Simulation summary

HSE06 predicts that LiBeN₂H₅F₄ in Pna2₁, orthorhombic has an electronic part of the relative permittivity (εel) of 1.98, an index of refraction of 1.41, an optical birefringence of 0.011, a sub-bandgap reflectance of 0.028 and an electronic polarizability of 6.38 Å³ per formula unit. Measurements on LiBeN2H5F4 (Pna21) find a refractive index of 1.4027 (single crystal, at 644 nm, middle principal value).
HSE06 predicts that CdO in F4̄3m, cubic has an electronic part of the relative permittivity (εel) of 4.87, an index of refraction of 2.21, an optical birefringence of 0.000, a sub-bandgap reflectance of 0.141 and an electronic polarizability of 4.38 Å³ per formula unit. Experimentally, CdO (Fm-3m) has a refractive index of 2.55 (at 589 nm). Experimentally, CdO (rock salt, Fm-3m) has an electronic permittivity of 6.2.
r2SCAN predicts that TaNb₂O₇F in Cmmm, orthorhombic (remark: has imaginary modes) has an electronic part of the relative permittivity (εel) of 5.73, an index of refraction of 2.39, an optical birefringence of 0.532, a sub-bandgap reflectance of 0.169, an electronic polarizability of 19.4 Å³ per formula unit and a wavenumber of the highest-lying longitudinal polar phonon of 958 cm⁻¹.
HSE06 predicts that mullite-type LaMn₂O₅ has an electronic part of the relative permittivity (εel) of 5.24, an index of refraction of 2.29, an optical birefringence of 0.299, a sub-bandgap reflectance of 0.154 and an electronic polarizability of 13.5 Å³ per formula unit.
HSE06 gives LaZrF₇ in P2₁, monoclinic an electronic part of the relative permittivity (εel) of 2.13, an index of refraction of 1.46, an optical birefringence of 0.009, a sub-bandgap reflectance of 0.035 and an electronic polarizability of 10.2 Å³ per formula unit.
HSE06 predicts that Y4MgSe7 in Cm has an electronic part of the relative permittivity (εel) of 6.97, an index of refraction of 2.64, an optical birefringence of 0.086, a sub-bandgap reflectance of 0.203 and an electronic polarizability of 47.5 Å³ per formula unit.
HSE06 predicts that cubic Sr₂NiWO₆ in Fm3̄m, cubic has an electronic part of the relative permittivity (εel) of 4.35, an index of refraction of 2.09, an optical birefringence of 0.000, a sub-bandgap reflectance of 0.124 and an electronic polarizability of 15.5 Å³ per formula unit.
r2SCAN+U and HSE06 gives Mg₂MoO₄ in P4₁22, tetragonal an electronic part of the relative permittivity (εel) of 3.83, a vibrational part of the static dielectric constant of 6.30, an index of refraction of 1.96, an optical birefringence of 0.018, a sub-bandgap reflectance of 0.105 and an electronic polarizability of 9.14 Å³ per formula unit.
HSE06 predicts that LaY3V4O16 in C222 has an electronic part of the relative permittivity (εel) of 3.76, an index of refraction of 1.94, an optical birefringence of 0.182, a sub-bandgap reflectance of 0.102 and an electronic polarizability of 37.8 Å³ per formula unit.
r2SCAN+U and HSE06 gives AuCrF6 in R-3 an electronic part of the relative permittivity (εel) of 4.18, a vibrational part of the static dielectric constant of 3.00, an index of refraction of 2.04, an optical birefringence of 0.105, a sub-bandgap reflectance of 0.118 and an electronic polarizability of 12.3 Å³ per formula unit.
r2SCAN predicts that Lu2GeO5 in P21/c has an electronic part of the relative permittivity (εel) of 3.68, a vibrational part of the static dielectric constant of 8.26, an index of refraction of 1.92, an optical birefringence of 0.056, a sub-bandgap reflectance of 0.099 and an electronic polarizability of 11.6 Å³ per formula unit.
r2SCAN gives double perovskite NaBa₂ReO₆ (remark: has imaginary modes) an electronic part of the relative permittivity (εel) of 4.07, an index of refraction of 2.02, an optical birefringence of 0.000, a sub-bandgap reflectance of 0.114, an electronic polarizability of 17.2 Å³ per formula unit and a wavenumber of the highest-lying longitudinal polar phonon of 749 cm⁻¹.
HSE06 predicts that HgZnS₂ in Cm, monoclinic has an electronic part of the relative permittivity (εel) of 6.35, an index of refraction of 2.52, an optical birefringence of 0.038, a sub-bandgap reflectance of 0.186 and an electronic polarizability of 13.8 Å³ per formula unit.
r2SCAN+U and HSE06 predicts that Ba₂SrFe₂O₆ in I4/mmm, tetragonal has an electronic part of the relative permittivity (εel) of 4.38, a vibrational part of the static dielectric constant of 13.1, an index of refraction of 2.09, an optical birefringence of 0.174, a sub-bandgap reflectance of 0.125 and an electronic polarizability of 20.7 Å³ per formula unit.
HSE06 predicts that TiTa2O6 in C2/m has an electronic part of the relative permittivity (εel) of 7.16, an index of refraction of 2.68, an optical birefringence of 0.996, a sub-bandgap reflectance of 0.208 and an electronic polarizability of 16.6 Å³ per formula unit.
r2SCAN+U+rVV10 and HSE06 gives CsTiBr3 in C2/m an electronic part of the relative permittivity (εel) of 3.33, a vibrational part of the static dielectric constant of 3.29, an index of refraction of 1.82, an optical birefringence of 0.149, a sub-bandgap reflectance of 0.085 and an electronic polarizability of 16.8 Å³ per formula unit.
HSE06 predicts that Na3Ir(NO2)6 in R-3m has an electronic part of the relative permittivity (εel) of 2.67, an index of refraction of 1.64, an optical birefringence of 0.124, a sub-bandgap reflectance of 0.058 and an electronic polarizability of 22.9 Å³ per formula unit.
HSE06 gives BaLaFeTiO₆ in F4̄3m, cubic an electronic part of the relative permittivity (εel) of 5.30, an index of refraction of 2.30, an optical birefringence of 0.000, a sub-bandgap reflectance of 0.155 and an electronic polarizability of 17.5 Å³ per formula unit.
PBEsol+U predicts that Ca₆NbO₈ in Fm3̄m, cubic has an electronic part of the relative permittivity (εel) of 3.86, a vibrational part of the static dielectric constant of 9.26, an index of refraction of 1.97, an optical birefringence of 0.000, a sub-bandgap reflectance of 0.106 and an electronic polarizability of 24.6 Å³ per formula unit.
HSE06 gives BaSnGeO₅ in C2/c, monoclinic an electronic part of the relative permittivity (εel) of 3.45, an index of refraction of 1.86, an optical birefringence of 0.057, a sub-bandgap reflectance of 0.090 and an electronic polarizability of 12.4 Å³ per formula unit.
r2SCAN+U and HSE06 gives CsMnCl3·2H2O in Pcca an electronic part of the relative permittivity (εel) of 2.62, a vibrational part of the static dielectric constant of 4.13, an index of refraction of 1.62, an optical birefringence of 0.080, a sub-bandgap reflectance of 0.056 and an electronic polarizability of 15.9 Å³ per formula unit.
HSE06 gives TlAgV2O6 in C2/c an electronic part of the relative permittivity (εel) of 4.18, an index of refraction of 2.04, an optical birefringence of 0.102, a sub-bandgap reflectance of 0.118 and an electronic polarizability of 19.1 Å³ per formula unit.
r2SCAN+U and HSE06 predicts that BiMn(BO3)2 in P-1 has an electronic part of the relative permittivity (εel) of 4.42, a vibrational part of the static dielectric constant of 13.8, an index of refraction of 2.10, an optical birefringence of 0.231, a sub-bandgap reflectance of 0.126 and an electronic polarizability of 13.8 Å³ per formula unit.
HSE06 gives Ba₂MgO₃ in C2/c, monoclinic an electronic part of the relative permittivity (εel) of 3.54, an index of refraction of 1.88, an optical birefringence of 0.020, a sub-bandgap reflectance of 0.094 and an electronic polarizability of 11.6 Å³ per formula unit.